[r²SCAN+rVV10 with HSE06 band edges] zincblende zinc telluride, Mg interstitial (remark: a lower state may be missing; the guest may have taken a host atom's site): lowest stable defect charge state = 0.00 e